* clean monoclinic ZrO2(-111) surface, surface Zr atom (bonded to 6 O, and to F of the adsorbate; 1.3 Å below the adsorbate-free surface's top heavy atom) beside reacted HF (split into F (on Zr) and H (on O)), coverage 0.75 per nm²: r²SCAN ΔSCF on r²SCAN+rVV10 geometries (remark: its lab check passed, but had no case like this; its calibration, in a metal, may not carry over; other products may be lower; less sure for a transition metal in a compound) Zr 3d5/2 XPS binding energy referred to the vacuum level of the surface before adsorption and calibrated to a single measured peak 186.87 eV